First-principles data

crystal  symmetry  case  functional  remark  result
Zn3Hg2S4Se  I-4m2  neutral selenium-on-mercury antisite defect, periodic cell with 30 atoms  r2SCAN meta-GGA  -  calculated largest energy gap near the Fermi level 1.096 eV; calculated energy separation between the highest filled and lowest empty states 1.096 eV
SnGe2SiSe8  P-4  -  B3PW91  -  calculated largest energy gap near the Fermi level 2.933 eV; calculated energy separation between the highest filled and lowest empty states 2.933 eV
Mg3Cd2HgTe6  Cm  -  MS1  -  calculated largest energy gap near the Fermi level 1.194 eV; calculated energy separation between the highest filled and lowest empty states 1.194 eV
TiZr2HfO8  P-42m  -  sX-LDA  -  calculated largest energy gap near the Fermi level 5.155 eV; calculated energy separation between the highest filled and lowest empty states 5.155 eV
ordered Mg0.75Zn0.25O  C2/c  sodium-on-magnesium substitution (site 2 of 2), site fraction 1/12  HSE06 hybrid DFT  doubtful: the k-mesh, or the interpolation on it, may be too coarse  calculated largest energy gap near the Fermi level 4.216 eV; calculated energy separation between the highest filled and lowest empty states 0.172 eV; total magnetization of the cell 1 μ_B; maximum spin magnetic moment on a single atom 0.231 μ_B
GaTlF6  R-3  germanium-on-thallium substitution, site fraction 1/4  HSE06 hybrid DFT  -  calculated largest energy gap near the Fermi level 4.428 eV; calculated energy separation between the highest filled and lowest empty states 0.000 eV
NpNa5O6  C2/m  neutral sodium vacancy (site 2 of 3), periodic cell with 36 atoms  TASK  -  calculated largest energy gap near the Fermi level 1.506 eV; calculated energy separation between the highest filled and lowest empty states 0.000 eV
SnHgSe2  R3m  neutral Sn-on-Hg antisite, 28-atom cell  HSE06+D3(BJ)  -  calculated largest energy gap near the Fermi level 0.913 eV; calculated energy separation between the highest filled and lowest empty states 0.913 eV
In3Sc4N7  R3  lutetium-on-scandium substitution (site 1 of 2), dopant: Lu, 12.5%  r2SCAN meta-GGA  -  calculated largest energy gap near the Fermi level 2.206 eV; calculated energy separation between the highest filled and lowest empty states 2.206 eV
Sb2Se2Te  R-3m  aluminum-on-antimony substitution, site fraction 1/26  HSE06+D3(BJ)  -  calculated largest energy gap near the Fermi level 0.706 eV; calculated energy separation between the highest filled and lowest empty states 0.706 eV
ZnCd4STe4  R3m  antimony-on-tellurium substitution (site 1 of 4), site fraction 1/16  HSE06 hybrid DFT  doubtful  calculated largest energy gap near the Fermi level 0.776 eV
Bi2Sb2Se3Te3  -  neutral antimony-on-tellurium antisite defect (3-fold site) in a sheet, periodic cell with 20 atoms  TASK  doubtful: the cells may differ in a second way, such as a distortion that only some of them made, so their differences needn't come from the stated change  calculated largest energy gap near the Fermi level 0.821 eV; calculated energy separation between the highest filled and lowest empty states 0.194 eV
MgS  P42/mnm  tellurium-on-sulfur substitution, site fraction 1/16  r2SCAN+rVV10  -  calculated largest energy gap near the Fermi level 3.478 eV; calculated energy separation between the highest filled and lowest empty states 3.478 eV
LiScTi2O6  R3  -  r2SCAN+D3(BJ)  -  calculated largest energy gap near the Fermi level 3.731 eV; calculated energy separation between the highest filled and lowest empty states 3.731 eV
SnPtS3Se  Cm  Bi substituting for Pt, 1 in 6  HSE06+D3(BJ)  -  calculated largest energy gap near the Fermi level 0.756 eV; calculated energy separation between the highest filled and lowest empty states 0.000 eV
Ga6P2As3Sb  Pmm2  -  HISS  -  calculated largest energy gap near the Fermi level 1.427 eV; calculated energy separation between the highest filled and lowest empty states 1.427 eV